Computed values

According to ωB97M-V/SMD//B3LYP-D4, the reaction of the F⁻ anion with the silicon nitride model compound SiF3-N(SiH3)2 to break the Si–N bond under aqueous conditions (2 further explicit waters, etchant at 1 mol/L, associative path) (remark: this method missed its lab check; ωB97M-V's Si-N barriers are far below those from measured etch rates) has a gas-phase electronic term ΔE‡_gas of the Gibbs energy of activation at 25 °C of 112.9 kJ/mol, a contribution of implicit solvation to the free energy of activation at 25 °C of -52.4 kJ/mol, a contribution of the zero-point energy change to the free energy of activation at 25 °C of -12.8 kJ/mol, a thermal enthalpy contribution to ΔG‡ at 25 °C of -8.0 kJ/mol and a -TΔS term in the Gibbs free energy barrier at 25 °C of 19.5 kJ/mol.
According to ωB97M-V/SMD//B3LYP-D4, the aqueous oxidation of the Ge-H bond of Ge(SiH3)3-H (a cluster model of SiGe) by peracetic acid with HF (3 further explicit waters, etchant at 1 mol/L, its parts already together, one-step oxidation) (remark: this method missed its lab check; B3LYP-D4 and ωB97M-V disagree, so the saddle may be misplaced; probably too high, as this functional overestimates saddles with a long O-O bond; ωB97M-V's barriers for Ge and SiGe are far above those from measured etch rates) has a gas-phase electronic term ΔE‡_gas of the Gibbs energy of activation at 25 °C of 80.8 kJ/mol, a contribution of implicit solvation to the free energy of activation at 25 °C of 1.4 kJ/mol, a contribution of the zero-point energy change to the free energy of activation at 25 °C of -6.3 kJ/mol, a thermal enthalpy contribution to ΔG‡ at 25 °C of 2.8 kJ/mol and a -TΔS term in the Gibbs free energy barrier at 25 °C of 48.6 kJ/mol.
According to ωB97M-V/SMD//B3LYP-D4, NH3-assisted hydrolysis of the Si–N bond in the silicon nitride cluster model Si(OH)2F-NHSiH3 in aqueous solution (3 further explicit waters, etchant at 1 mol/L, associative path) (remark: this method missed its lab check; ωB97M-V's Si-N barriers are far below those from measured etch rates) has a gas-phase electronic term ΔE‡_gas of the Gibbs energy of activation at 25 °C of -61.9 kJ/mol, a contribution of implicit solvation to the free energy of activation at 25 °C of 31.2 kJ/mol, a contribution of the zero-point energy change to the free energy of activation at 25 °C of 12.5 kJ/mol, a thermal enthalpy contribution to ΔG‡ at 25 °C of -2.1 kJ/mol and a -TΔS term in the Gibbs free energy barrier at 25 °C of 56.7 kJ/mol.
According to ωB97M-V/SMD//B3LYP-D4, the aqueous oxidation of the Ge-Si bond of Ge(OH)2-Si on an edge of a ten-atom cage cut from silicon and capped with H, as on a (100) face, with Si elsewhere (a cluster model of SiGe) by peracetic acid (3 further explicit waters, etchant at 1 mol/L, multistep oxidation) (remark: this method missed its lab check; ωB97M-V's barriers for Ge and SiGe are far above those from measured etch rates) has a gas-phase electronic term ΔE‡_gas of the Gibbs energy of activation at 25 °C of 41.8 kJ/mol, a contribution of implicit solvation to the free energy of activation at 25 °C of -5.8 kJ/mol, a contribution of the zero-point energy change to the free energy of activation at 25 °C of 0.0 kJ/mol, a thermal enthalpy contribution to ΔG‡ at 25 °C of 0.4 kJ/mol and a -TΔS term in the Gibbs free energy barrier at 25 °C of 55.6 kJ/mol.
According to ωB97M-V/SMD//B3LYP-D4, aqueous-phase scission of the silicon–oxygen bond in Si(OH)3-OSi(OSiH3)3 (a molecular model for SiO2) by the OH⁻ ion (3 further explicit waters, etchant at 1 mol/L, associative path) (remark: this method missed its lab check) has a gas-phase electronic term ΔE‡_gas of the Gibbs energy of activation at 25 °C of 34.6 kJ/mol, a contribution of implicit solvation to the free energy of activation at 25 °C of 19.8 kJ/mol, a contribution of the zero-point energy change to the free energy of activation at 25 °C of -8.9 kJ/mol, a thermal enthalpy contribution to ΔG‡ at 25 °C of -3.8 kJ/mol and a -TΔS term in the Gibbs free energy barrier at 25 °C of 10.4 kJ/mol.
According to ωB97M-V/SMD//B3LYP-D4, oxidation of the Ge-H bond of GeH(SiH3)2-H (SiGe cluster model) by H2O2(aq) with NH3(aq) (3 further explicit waters, etchant at 1 mol/L, its parts already together, one-step oxidation) (remark: this method missed its lab check; B3LYP-D4 and ωB97M-V disagree, so the saddle may be misplaced; probably too high, as this functional overestimates saddles with a long O-O bond; ωB97M-V's barriers for Ge and SiGe are far above those from measured etch rates) has a gas-phase electronic term ΔE‡_gas of the Gibbs energy of activation at 25 °C of 121.8 kJ/mol, a contribution of implicit solvation to the free energy of activation at 25 °C of -14.6 kJ/mol, a contribution of the zero-point energy change to the free energy of activation at 25 °C of -4.0 kJ/mol, a thermal enthalpy contribution to ΔG‡ at 25 °C of 2.2 kJ/mol and a -TΔS term in the Gibbs free energy barrier at 25 °C of 48.6 kJ/mol.
At the ωB97M-V/SMD//B3LYP-D4 level, the HCl-assisted oxidation by H2O2 in water of the Si-Ge bond in a SiH(GeH3)2-GeH3 cluster representing SiGe (3 further explicit waters, etchant at 1 mol/L, its parts already together, one-step oxidation) (remark: this method missed its lab check; ωB97M-V's barriers for Ge and SiGe are far above those from measured etch rates) shows a gas-phase electronic term ΔE‡_gas of the Gibbs energy of activation at 25 °C of 134.9 kJ/mol, a contribution of implicit solvation to the free energy of activation at 25 °C of -45.5 kJ/mol, a contribution of the zero-point energy change to the free energy of activation at 25 °C of -2.2 kJ/mol, a thermal enthalpy contribution to ΔG‡ at 25 °C of 0.7 kJ/mol and a -TΔS term in the Gibbs free energy barrier at 25 °C of 53.3 kJ/mol.
According to ωB97M-V/SMD//B3LYP-D4, the aqueous cleavage of the Sn-O bond of Sn(CH3)2(OH)-OSn(OH)2CH3 (a cluster model of a tin-oxo resist) by F⁻ (3 further explicit waters, etchant at 1 mol/L, a path on which the metal first binds the new group) (remark: this method missed its lab check; rough, as its top isn't a saddle; the metal has fewer neighbors than in many solids, so may react far more easily than its film; the metal may hold too few waters; ωB97M-V's barriers on metals are below measured ones; forms with a further bridge, which can be much lower, were left out) has a gas-phase electronic term ΔE‡_gas of the Gibbs energy of activation at 25 °C of 34.0 kJ/mol, a contribution of implicit solvation to the free energy of activation at 25 °C of 4.4 kJ/mol, a contribution of the zero-point energy change to the free energy of activation at 25 °C of -8.4 kJ/mol, a thermal enthalpy contribution to ΔG‡ at 25 °C of 2.3 kJ/mol and a -TΔS term in the Gibbs free energy barrier at 25 °C of -6.0 kJ/mol.
According to ωB97M-V/SMD//B3LYP-D4, H3PO4-assisted hydrolysis of the Si–N bond in the silicon nitride cluster model Si(NH2)3-NHSiH3 in aqueous solution (3 further explicit waters, etchant at 1 mol/L, associative path) (remark: this method missed its lab check; probably overstates the barrier, as another protonated group would leave first; a lower path may exist; ωB97M-V's Si-N barriers are far below those from measured etch rates) has a gas-phase electronic term ΔE‡_gas of the Gibbs energy of activation at 25 °C of 86.5 kJ/mol, a contribution of implicit solvation to the free energy of activation at 25 °C of -44.1 kJ/mol, a contribution of the zero-point energy change to the free energy of activation at 25 °C of -9.0 kJ/mol, a thermal enthalpy contribution to ΔG‡ at 25 °C of -1.8 kJ/mol and a -TΔS term in the Gibbs free energy barrier at 25 °C of 4.3 kJ/mol.
At the ωB97M-V/SMD//B3LYP-D4 level, the aqueous cleavage of the Zn-Te bond of Zn(OH)(H2O)2-TeH (a cluster model of ZnTe) by HBr (3 further explicit waters, etchant at 1 mol/L, its parts already together, a path on which the metal first binds the new group) (remark: this method missed its lab check; the metal has fewer neighbors than in many solids, so may react far more easily than its film; the metal may hold too few waters; ωB97M-V's barriers on metals are below measured ones) shows a gas-phase electronic term ΔE‡_gas of the Gibbs energy of activation at 25 °C of 68.7 kJ/mol, a contribution of implicit solvation to the free energy of activation at 25 °C of -18.5 kJ/mol, a contribution of the zero-point energy change to the free energy of activation at 25 °C of -4.9 kJ/mol, a thermal enthalpy contribution to ΔG‡ at 25 °C of 0.9 kJ/mol and a -TΔS term in the Gibbs free energy barrier at 25 °C of -2.2 kJ/mol.
According to ωB97M-V/SMD//B3LYP-D4, the HCl-assisted oxidation by H2O2 in water of the Ge-Si bond in a GeH(SiH3)(OH)-SiH3 cluster representing SiGe (3 further explicit waters, etchant at 1 mol/L, its parts already together, multistep oxidation) (remark: this method missed its lab check; ωB97M-V's barriers for Ge and SiGe are far above those from measured etch rates) has a gas-phase electronic term ΔE‡_gas of the Gibbs energy of activation at 25 °C of 11.4 kJ/mol, a contribution of implicit solvation to the free energy of activation at 25 °C of 13.9 kJ/mol, a contribution of the zero-point energy change to the free energy of activation at 25 °C of 6.0 kJ/mol, a thermal enthalpy contribution to ΔG‡ at 25 °C of -2.8 kJ/mol and a -TΔS term in the Gibbs free energy barrier at 25 °C of 60.0 kJ/mol.
According to ωB97M-V/SMD//B3LYP-D4, HF-induced splitting of GaF2(H2O)-OGa(OH)2(H2O) (Ga2O3 model cluster) at its Ga–O bond under aqueous conditions (3 further explicit waters, etchant at 1 mol/L, a path on which the metal first binds the new group) (remark: this method missed its lab check; the metal has fewer neighbors than in many solids, so may react far more easily than its film; the metal may hold too few waters; ωB97M-V's barriers on metals are below measured ones; forms with a further bridge, which can be much lower, were left out) has a gas-phase electronic term ΔE‡_gas of the Gibbs energy of activation at 25 °C of 31.8 kJ/mol, a contribution of implicit solvation to the free energy of activation at 25 °C of 19.2 kJ/mol, a contribution of the zero-point energy change to the free energy of activation at 25 °C of -5.2 kJ/mol and a -TΔS term in the Gibbs free energy barrier at 25 °C of 0.5 kJ/mol.